tetragonal NbVPd2 [P4/mmm, #123] by r2SCAN+SOC → local orbital moment on V for spin quantisation along the a axis -0.011 μ_B